Simulation summary

one N2 molecule on free-standing pristine graphene was studied in rev-vdW-DF2 on r2SCAN+rVV10 geometries (remark: r2SCAN+rVV10 missed its lab check on the few such cases measured; bonds of the sheet break open; the gas bonds to the opening on its way, and may stay there; partly strain, at r2SCAN+rVV10's lattice constant), where its ΔE$_{TS}$ for permeation (vs. free gas) equals 7.26 eV and its through-plane migration barrier (physisorbed state → TS) equals 7.37 eV.